Calculated properties

hexagonal TiNiBe4 (P-6m2, #187) was studied in a learned potential, which relaxed it where DFT didn't, where its MLIP-relaxed volume equals 9.95 Å³ per atom, its formation energy after relaxation with a machine-learned potential only equals -0.257 eV/atom and its energy above hull (E_hull) from relaxation with only a machine learning interatomic potential equals 42 meV/atom.

Within r2SCAN, monoclinic PbGe3S4 (Pm, #6) is found to have a r2SCAN-calculated average conduction-band effective mass parallel to the layers of 1.06 m_e.

Within r2SCAN+rVV10, Cs2NaCoF6 (Fm-3m) is found to have an atomic volume of 16.0 Å³ per atom.

Within r2SCAN, tetragonal Ba2Ca2TlSb (P4mm, #99) is found to have a ρ_calc of 4.85 g/cm^3, a decomposition energy (negative if stable) of 1 meV/atom, an atomisation energy per atom of 2.93 eV/atom and a total DOS at the Fermi energy of 0.19 per eV per atom.

tetragonal La3Ru (I-42m, #121) was studied in r2SCAN, where its ρ_calc equals 7.21 g/cm^3, its atomisation energy per atom equals 4.68 eV/atom and its total DOS at the Fermi energy equals 1.015 per eV per atom.

Within r2SCAN+rVV10, from the Fermi surface, Sr3GeN (Pnma) is found to have a ⟨ωp⟩ of 2.43 eV.

triclinic Sc2ZrO5 (P-1, #2) was studied in r2SCAN, where its atomic volume equals 11.8 Å³ per atom.

Within HSE06, monoclinic Ga2BAs2O8(AsO4) (C2, #5) is found to have a theoretical band gap Eg of 5.59 eV.

Within derived from harmonic phonons (r2SCAN+U, with PBE+U's Born charges), rhombohedral GaCrF6 (R-3, #148) is found to have a harmonic volumetric heat capacity at 298 K (r2SCAN+U) of 2.85 MJ/(m³·K).

monoclinic Li2BiSbO6 (C2, #5) was studied in r2SCAN, where its εs equals 9.1.

Within HSE06, rhombohedral LuMg2TaO6 (R3, #146) is found to have an E_form of -3.10 eV/atom.

L12 YPd3 (wavelength: 633, thickness: 10) was studied in PBE, where its a* value equals -3, its CIE 1976 colour parameter b* equals -8, its C* equals 9, its total solar absorptance of a smooth, flat surface equals 49 %, its visible light transmittance of a 10 nm thick film equals 15 % and its width of the spectral range with hyperbolic behavior equals 0.00 eV.